DFT results

At the r2SCAN level, NPtSr (P4₂/mmc) shows a bulk modulus of 108 GPa. According to r2SCAN, Co₂Ti₃ (P4/mmm) has a bulk modulus of 145 GPa. At the r2SCAN level, IrNb₃S₆ (P6₃22) shows a bulk modulus of 115 GPa. According to r2SCAN, Sr3Ag2Sn (Cmmm) has a bulk modulus of 33 GPa. At the r2SCAN level, La₄O₁₂Zr₃ (P1̄) shows a bulk modulus of 154 GPa. At the r2SCAN level, Ag₄SrY₃ (P4/mmm) shows a bulk modulus of 59 GPa. According to r2SCAN, Cu₂SSiTe₃Zn (Cm) has a bulk modulus of 62 GPa. At the r2SCAN level, β-AgVO3 (Cm) shows a bulk modulus of 89 GPa.